When In5FeZr in #123 is calculated with DFT-r2SCAN, the bulk modulus is 80 GPa.

We ran DFT-r2SCAN on ordered In2.5Ga0.5S4 in #82 and found that its calculated band gap is 0.00 eV.

When OsSc4Cl4 in #15 is calculated with DFT-r2SCAN, the energy of formation is -1.70 eV/atom.

We ran r2SCAN+rVV10 on MgICl in #12 and found that its mean Bader charge (Mg) is 1.71 e, its mean Bader charge (I) is -0.81 e and its mean Bader charge (Cl) is -0.90 e.

When PaMn2AcO8 in #82 is calculated with r2SCAN+U, the mean Bader charge (Mn) is 1.91 e, the mean Bader charge (Ac) is 2.37 e, the mean Bader charge (Pa) is 3.02 e and the mean Bader charge (O) is -1.15 e.

When Ba3Rh2Sn4 in C2/m is calculated with DFT-r2SCAN, the energy of formation is -0.69 eV/atom.

When YZrFe10 in Pmmm is calculated with DFT-r2SCAN, the volume is 14.4 Å³/atom.

When SnIn3Pd12 in #123 is calculated with DFT-r2SCAN, the permittivity at 633 nm (ε1) is -13 and the permittivity at 633 nm (ε2) is 29.